DFT results

GW (G₀W₀@PBE) predicts that Ga2AlAs3 (P3m1) has a computed minimum vertical band gap of 1.522 eV.